{"formula": "CH3C(CH2)NH* → CH3C(CH2)N* + H* on the Si-terminated NiSi2(111) surface", "xc": "harmonic transition-state theory on RPBE//rev-vdW-DF2", "log10 k_fwd (s⁻¹) at 200 °C": -0.8, "log10 k_fwd (s⁻¹) at 300 °C": 1.6, "log10 k_fwd (s⁻¹) at 400 °C": 3.3, "log10 of the reverse reaction rate per site in s⁻¹ at unit coverages and 300 °C": 3.5}
{"formula": "the reaction IrF6* → IrF5* + F* on Ir(111) precovered with 3.9 NH per nm²", "case": "1.03 nm² cell", "xc": "harmonic transition-state theory on r2SCAN+rVV10//rev-vdW-DF2", "remark": "the same calculation in rev-vdW-DF2 missed its lab check on clean surfaces' barriers; the layer has a lower arrangement that the search missed; the barrier may be far too high, as the path may not begin at the reactant's lowest pose; the search may have missed a lower arrangement of the layer; may be too fast, as any rise to the separated fragments isn't counted", "log10 k_fwd (s⁻¹) at 200 °C": 7.7, "log10 k_fwd (s⁻¹) at 300 °C": 8.5, "log10 k_fwd (s⁻¹) at 400 °C": 9.0, "log10 of the unblocked reaction probability per gas-surface encounter at 300 °C (no blocking by the layer)": 0.0}
{"formula": "surface step WF6* + SiH3* → WF5* + SiH3F* on the silicon-terminated (112) face of tetragonal WSi2", "xc": "harmonic transition-state theory on RPBE//rev-vdW-DF2", "remark": "only an estimate, as no saddle converged", "log10 of the forward reaction rate per site in s⁻¹ at unit coverages and 200 °C": 4.0, "log10 of the forward reaction rate per site in s⁻¹ at unit coverages and 300 °C": 5.2, "log10 of the forward reaction rate per site in s⁻¹ at unit coverages and 400 °C": 6.1, "log10 of the reverse reaction rate per site in s⁻¹ at unit coverages and 300 °C": 6.9}
{"formula": "reaction acac* + HI* → Hacac* + I* on Ni(111)", "case": "Hacac: acetylacetone (enol), acac: acetylacetonate", "xc": "harmonic transition-state theory on optB88-vdW//rev-vdW-DF2", "remark": "the same calculation in rev-vdW-DF2 missed its lab check on barriers", "log10 of the forward reaction rate per site in s⁻¹ at unit coverages and 200 °C": 12.3, "log10 of the forward reaction rate per site in s⁻¹ at unit coverages and 300 °C": 12.4, "log10 of the forward reaction rate per site in s⁻¹ at unit coverages and 400 °C": 12.5, "log10 of the reverse reaction rate per site in s⁻¹ at unit coverages and 300 °C": 0.6}